Calculated properties

diamond cubic Si, Au$_\text{Si}$, charge 0, spin 1/2, about C1 symmetry, nucleus: Si with 4 Si at 2.35 to 2.36 Å, 7.79 Å from the atom with the most spin / hybrid DFT (HSE06) (remark: not the lowest state that a search found; the ground state is unsure) / net spin on the atom (in its Voronoi cell): 0.031 electrons / net s spin on the atom (in its PAW sphere): 0.002 electrons / net p spin on the atom (in its PAW sphere): 0.012 electrons / net d spin on the atom (in its PAW sphere): 0.001 electrons
4H-SiC, H$_\text{i}$-N$_\text{C}$ complex, 4H polytype, charge +1, spin 1/2, on the quasi-cubic site of C, about Cs symmetry, nucleus: Si with 4 C at 1.87 to 1.89 Å, 2.46 Å from the atom with the most spin / DD-PBE0 on HSE06 geometries (remark: this charge is never the stable one) / net spin on the atom (in its Voronoi cell): 0.006 electrons
beta-Si$_{3}$N$_{4}$, P$_\text{N}$, charge +1, spin 1/2, on the N site with 3 Si at a mean 1.73 Å, about C3h symmetry, nucleus: P with 3 Si at 2.12 to 2.13 Å, part of the defect and with the most spin / r2SCAN on HSE06 geometries (remark: this charge is never the stable one) / net spin on the atom (in its Voronoi cell): 0.629 electrons
monoclinic HfO2 (space group P21/c), C on O's site next to interstitial H, charge 0, spin 1/2, on the O site with 3 Hf at a mean 2.08 Å, about C1 symmetry, nucleus: Hf with 6 O at 2.03 to 2.27 Å and 1 C at 2.30 Å, 2.3 Å from the atom with the most spin / r2SCAN on HSE06 geometries (remark: this charge is never the stable one) / net spin on the atom (in its Voronoi cell): 0.040 electrons
sinoite (Si$_{2}$N$_{2}$O), V$_\text{N}$-F$_\text{O}$ complex, charge -1, spin 1/2, about C1 symmetry, nucleus: Si with 1 O at 1.66 Å, 2 N at 1.78 to 1.81 Å and 1 Si at 2.52 Å, 3.01 Å from the atom with the most spin / r2SCAN on HSE06 geometries / net spin on the atom (in its Voronoi cell): 0.131 electrons
monoclinic ZrO$_{2}$, V$_\text{Zr}$-V$_\text{O}$ complex, charge -3, spin 1/2, on the O site with 3 Zr at a mean 2.09 Å, about C1 symmetry, nucleus: Zr with 6 O at 2.04 to 2.26 Å, with the most spin / PBEsol on HSE06 geometries / net spin on the atom (in its Voronoi cell): 0.364 electrons
α-quartz SiO$_{2}$ (space group P3$_{2}$21, no. 154), C$_\text{i}$, charge -1, spin 1/2, about C1 symmetry, nucleus: Si with 5 O at 1.64 to 1.84 Å, 3.01 Å from the atom with the most spin / PBEsol on HSE06 geometries / net spin on the atom (in its Voronoi cell): 0.015 electrons
alpha-Al2O3 (space group R-3c), Si on Al's site next to a vacancy of Al, charge -1, spin 1/2, about C1 symmetry, nucleus: Si with 6 O at 1.75 to 1.88 Å, part of the defect, 5.48 Å from the atom with the most spin / PBEsol on HSE06 geometries / net spin on the atom (in its Voronoi cell): 0.000 electrons
zinc-blende SiGe, Ge$_\text{i}$, an ordered alloy, charge +1, spin 1/2, about Cs symmetry, nucleus: Ge with 3 Si at 2.39 to 2.42 Å and 1 Ge at 2.48 Å, 3.19 Å from the atom with the most spin / PBEsol on HSE06 geometries (remark: this charge is never the stable one) / net spin on the atom (in its Voronoi cell): 0.029 electrons
zinc-blende GaAs (space group F-43m), interstitial N, charge 0, spin 1/2, about C2v symmetry, nucleus: Ga with 4 As at 2.41 to 2.44 Å, 2.41 Å from the atom with the most spin, mean of 2 alike / DD-PBE0 on HSE06 geometries / net spin on the atom (in its Voronoi cell): 0.005 electrons
HfSiO4 (space group I41/amd), interstitial H, charge 0, spin 1/2, about C2 symmetry, nucleus: Hf with 8 O at 2.11 to 2.26 Å, 4.14 Å from the atom with the most spin, mean of 2 alike / DD-PBE0 on HSE06 geometries (remark: this charge is never the stable one) / net spin on the atom (in its Voronoi cell): 0.007 electrons
diamond-cubic Ge (space group Fd-3m), vacancy of Ge next to a vacancy of Ge, at the measured lattice, charge -1, spin 1/2, about Cs symmetry, nucleus: Ge with 4 Ge at 2.45 to 2.50 Å, 2.5 Å from the atom with the most spin, mean of 2 alike, the higher in isotropic coupling's size of 2 such / r2SCAN on HSE06 geometries (remark: this charge is never the stable one; may be spin-contaminated) / net spin on the atom (in its Voronoi cell): 0.050 electrons
HfZrO$_{4}$ (space group Pc, no. 7), V$_\text{Zr}$-V$_\text{O}$ complex, polar orthorhombic phase, Hf and Zr in alternate (001) planes, charge -3, spin 1/2, on the O site with 1 Hf and 2 Zr at a mean 2.11 Å, about C1 symmetry, nucleus: Hf with 6 O at 2.02 to 2.22 Å, 3.53 Å from the atom with the most spin / hybrid DFT (HSE06) / net spin on the atom (in its Voronoi cell): 0.289 electrons / net s spin on the atom (in its PAW sphere): 0.006 electrons / net p spin on the atom (in its PAW sphere): 0.006 electrons / net d spin on the atom (in its PAW sphere): 0.139 electrons